When F on the Te site (F_{Te}) in CuFSrTe (space group P4/nmm) is calculated with r2SCAN with HSE06 band edges, the zero-phonon energy for electron capture at a centre of charge +1 is 1.32 eV, the reorganization energy for electron capture by the q = +1 defect is 0.78 eV, the average vibrational quantum for electron capture by a centre of charge +1 is 5 meV, the lower-bound Huang-Rhys factor for capture of an electron by the defect with charge +1 is 166.0, the classical ΔEb for nonradiative electron capture at charge +1 is 0.09 eV and the emission peak energy for radiative electron capture in charge state +1 is 0.54 eV. We ran DD-RSH-CAM on a N vacancy defect (Vac_{N}) in alpha-silicon nitride (2a site at (0, 0, 0.29)) and found that its no-phonon line energy for hole trapping by the defect in charge state -1 is 3.91 eV, its lattice reorganization energy λ (h⁺ capture, initial q = -1) is 1.07 eV, its avg. phonon energy (h⁺ capture at q = -1) is 80 meV, its lower bound on the Huang–Rhys factor S for hole capture in charge state -1 is 13.4, its classical barrier for nonradiative hole capture in charge state -1 is 1.88 eV and its emission maximum assuming radiative hole capture by a center of charge -1 is 2.84 eV. We ran r2SCAN+rVV10 with HSE06 band edges on S on As's site in SrAs (space group P-62m) (site 4h at 1/3 2/3 0.21) (remark: further charges may be stable) and found that its zero-phonon energy for electron capture at a centre of charge 0 is 0.45 eV, its reorganization energy for electron capture by the q = 0 defect is 0.36 eV, its average vibrational quantum for electron capture by a centre of charge 0 is 18 meV, its lower-bound Huang-Rhys factor for capture of an electron by the defect with charge 0 is 19.9 and its classical ΔEb for nonradiative electron capture at charge 0 is 0.01 eV. When a Li vacancy defect (Vac_{Li}) in Br3Li6N (space group Ibca) (frac. coords [0.11, 0.11, 0.46], Wyckoff symbol 16f) is calculated with r2SCAN with HSE06 band edges, the zero-phonon energy for electron capture at a centre of charge 0 is 1.78 eV, the reorganization energy for electron capture by the q = 0 defect is 0.74 eV, the average vibrational quantum for electron capture by a centre of charge 0 is 54 meV, the lower-bound Huang-Rhys factor for capture of an electron by the defect with charge 0 is 13.8, the classical ΔEb for nonradiative electron capture at charge 0 is 0.36 eV and the emission peak energy for radiative electron capture in charge state 0 is 1.04 eV. We ran r2SCAN with HSE06 band edges on Mg vacancy in diopside (CaMgSi2O6) (space group C2/c) (remark: further charges may be stable) and found that its zero-phonon energy for electron capture at a centre of charge -1 is 4.52 eV, its reorganization energy for electron capture by the q = -1 defect is 1.36 eV, its average vibrational quantum for electron capture by a centre of charge -1 is 85 meV, its lower-bound Huang-Rhys factor for capture of an electron by the defect with charge -1 is 16.0, its classical ΔEb for nonradiative electron capture at charge -1 is 1.83 eV and its emission peak energy for radiative electron capture in charge state -1 is 3.16 eV. When B-site W (W_{B}) in hexagonal boron nitride is calculated with r2SCAN+rVV10 with HSE06 band edges, the no-phonon line energy for hole trapping by the defect in charge state 0 is 3.05 eV, the lattice reorganization energy λ (h⁺ capture, initial q = 0) is 0.71 eV, the avg. phonon energy (h⁺ capture at q = 0) is 97 meV, the lower bound on the Huang–Rhys factor S for hole capture in charge state 0 is 7.4, the classical barrier for nonradiative hole capture in charge state 0 is 1.92 eV and the emission maximum assuming radiative hole capture by a center of charge 0 is 2.34 eV. When F on O's site in K7BaY2B15O30 (space group R32) (site 18f at 0.04 0.15 0.63) is calculated with r2SCAN with HSE06 band edges, the no-phonon line energy for hole trapping by the defect in charge state 0 is 5.07 eV, the lattice reorganization energy λ (h⁺ capture, initial q = 0) is 2.40 eV, the avg. phonon energy (h⁺ capture at q = 0) is 93 meV, the lower bound on the Huang–Rhys factor S for hole capture in charge state 0 is 25.8, the classical barrier for nonradiative hole capture in charge state 0 is 0.74 eV and the emission maximum assuming radiative hole capture by a center of charge 0 is 2.67 eV. When Se on Br's site in InBr3 (space group R-3) is calculated with r2SCAN+rVV10 with HSE06 band edges, the no-phonon line energy for hole trapping by the defect in charge state -1 is 2.06 eV, the lattice reorganization energy λ (h⁺ capture, initial q = -1) is 0.52 eV, the avg. phonon energy (h⁺ capture at q = -1) is 23 meV, the lower bound on the Huang–Rhys factor S for hole capture in charge state -1 is 22.9, the classical barrier for nonradiative hole capture in charge state -1 is 1.14 eV and the emission maximum assuming radiative hole capture by a center of charge -1 is 1.54 eV.